At the transition-state theory on optB88-vdW//r2SCAN+rVV10 (no better than guessing on published processes) level, the initial uptake of bis(cyclopentadienyl)dimethylhafnium after the inhibitor aniline (100 Pa; a layer with a one-molecule gap in each cell wherever it stays) on clean W(110) surface versus an a-SiO₂ surface with 4.1 OH groups per nm² (partial pressure of the precursor: 10 Pa) (remark: r2SCAN+rVV10 missed its lab check on sticking probabilities; first steps on ideal surfaces, not a film's selectivity; one patch of a glass that a learned potential made; the limits are for a further step that takes 1 s or no time; the slab has a lower form; this approach missed its lab check on selectivity; uptake on W(110) is rough) shows a lower limit of log10 of the uptake rate on W(110) over that on SiO2 (150 °C) of -10.3, a lower limit of log10 of the uptake rate on W(110) over that on SiO2 (250 °C) of -12.2, a lower limit of log10 of the uptake rate on W(110) over that on SiO2 (350 °C) of -13.5, a upper limit of log10 of the uptake rate on W(110) over that on SiO2 (150 °C) of 0.0, a upper limit of log10 of the uptake rate on W(110) over that on SiO2 (250 °C) of -0.1 and a upper limit of log10 of the uptake rate on W(110) over that on SiO2 (350 °C) of -0.6.